Computed values

VN [P-6m2], Cl migration by the interstitial mechanism, at rest Cl takes a site of N and pushes that atom out, in the fastest direction, along [001], under 1 bar of Cl2, as if the solution stayed dilute and no compound formed
functional: PBEsol + harmonic transition-state theory on rescaled r2SCAN geometries and vibrations
remark: not checked against measurements; the lowest interstitial has a host atom off its site, which may take a high barrier to reach; in the undisturbed crystal it would dissolve less, bind to vacancies much more strongly and perhaps move faster; the small cell strains the interstitial, raising its energy; the small cell strains the saddle, raising its energy; one saddle of the network is mostly a move of host atoms, with an assumed prefactor; a lower path may have been missed
base-10 logarithm of the permeability in atoms per meter per second at 100 °C: -162.3
base-10 logarithm of the permeability in atoms per meter per second at 400 °C: -82.0
base-10 logarithm of the permeability in atoms per meter per second at 800 °C: -44.7

palladium silicide [P6̄2m], interstitial C diffusion, in the fastest direction, along [001], under 1 bar each of CH4 and H2, as if the solution stayed dilute and no compound formed
functional: RPBE + harmonic transition-state theory on rescaled r2SCAN geometries and vibrations
remark: not checked against measurements; one saddle of the network is mostly a move of host atoms, with an assumed prefactor; one hop wasn't confirmed by a DFT saddle, so a barrier may be higher
base-10 logarithm of the permeability in atoms per meter per second at 100 °C: -35.4
base-10 logarithm of the permeability in atoms per meter per second at 400 °C: -7.5
base-10 logarithm of the permeability in atoms per meter per second at 800 °C: 5.7